Simulation summary

mTASK run on BaAs2B2O7 (space group R32) finished: directionally averaged hole effective mass (harmonic mean) = 1.379 mₑ
GGA-PBEsol run on triclinic Br5 I1 In1 La1 Na2 (space group No. 1) (remark: doubtful) finished: directionally averaged hole effective mass (harmonic mean) = 1.876 mₑ
optB88-vdW run on monoclinic Br6 Li2 Pb1 Sn1 (space group No. 6) finished: directionally averaged hole effective mass (harmonic mean) = 1.974 mₑ, energy relative to the composition-weighted average of LiSnBr3 and LiPbBr3 in their P21/m forms = 0.189 meV atom⁻¹
r2SCAN+D3(BJ) run on tetragonal Al2 Sn1 Te1 (space group No. 122) finished: directionally averaged hole effective mass (harmonic mean) = 0.222 mₑ
r²SCAN run on rhombohedral Al7 As2 P2 Sb3 (space group No. 160) finished: directionally averaged hole effective mass (harmonic mean) = 0.304 mₑ
AK13 run on tetragonal H1 I1 S1 Tl2 (space group No. 99) finished: directionally averaged hole effective mass (harmonic mean) = 0.698 mₑ
GGA-PBEsol run on trigonal Al3 Br1 Hg3 I2 S3 (space group No. 157) finished: directionally averaged hole effective mass (harmonic mean) = 0.584 mₑ, Voigt–Reuss–Hill shear modulus = 9.89 GPa, Young's modulus (Voigt–Reuss–Hill average) = 25.20 GPa, maximum zone-centre phonon frequency ω_max of the modelled cell = 471.7 cm^-1, energy relative to the composition-weighted average of HgAlSBr and HgAlSI in their P3m1 forms = -5.142 meV atom⁻¹, polycrystalline Poisson's ratio ν (Hill average) = 0.275
r2SCAN-L run on orthorhombic ordered Cd0.5Mg0.5S0.25Se0.75 (space group No. 38) finished: directionally averaged hole effective mass (harmonic mean) = 0.455 mₑ
optB88-vdW run on monoclinic Ge2 O5 Zn1 (space group No. 15) (remark: doubtful) finished: directionally averaged hole effective mass (harmonic mean) = 2.371 mₑ
r²SCAN run on monoclinic Cu1 Mg1 Sc1 Te3 (space group No. 11) (remark: doubtful) finished: directionally averaged hole effective mass (harmonic mean) = 0.432 mₑ
GGA-PBEsol run on monoclinic C4 Ca1 N4 Pb1 S4 (space group No. 5) (remark: doubtful) finished: directionally averaged hole effective mass (harmonic mean) = 1.047 mₑ
TASK run on trigonal ordered Rb0.5K0.5ZnAs (space group No. 164) finished: directionally averaged hole effective mass (harmonic mean) = 0.185 mₑ
r²SCAN run on Ga2Al3N5 (space group R3m) finished: directionally averaged hole effective mass (harmonic mean) = 0.591 mₑ
GGA-PBEsol run on rhombohedral In1 Li1 S2 (space group No. 166) (remark: doubtful) finished: directionally averaged hole effective mass (harmonic mean) = 0.694 mₑ
MVS run on GaAl2PSb2 (space group P3m1) finished: directionally averaged hole effective mass (harmonic mean) = 0.252 mₑ
BEEF-vdW run on monoclinic Li2 Mg1 S1 Se3 Sn1 (space group No. 8) (remark: doubtful) finished: directionally averaged hole effective mass (harmonic mean) = 0.648 mₑ